Simulation summary

- HfZrN2 (R-3m): r²SCAN+rVV10 bulk modulus 275 GPa
- Ag1 Cu1 Ge1 Te4 Zn1 (I-4, #82): HSE06 calculated least direct gap 0.35 eV